Task: estimate the r2SCAN+U result for B6 Bi1 Fe1 O18 Sr6 (R-3).
Answer: strontium electric field gradient (V_zz) -5.65 ×10²¹ V/m², quadrupole asymmetry parameter for strontium 0.79, Sr quadrupolar coupling constant C_Q (absolute value) 41.6 MHz, highest Sr NQR frequency 6.58 MHz, bismuth electric field gradient (V_zz) -7.24 ×10²¹ V/m² and quadrupole asymmetry parameter for bismuth 0.00